According to r2SCAN, NbPt (Pmmm) has a bulk elastic modulus of 231 GPa.
At the r²SCAN+rVV10 level, Bi2MnS4 (C2/m) shows a total magnetic moment per atom of 0.00 μ_B/atom.
At the r²SCAN+rVV10 level, AlTeI (Pnma, no. 62) shows an E$_{form}$ of -0.65 eV/atom.
According to r²SCAN+U, Ba$_{2}$MnO$_{3}$ (Pnma, no. 62) has a theoretical bandgap energy of 2.53 eV.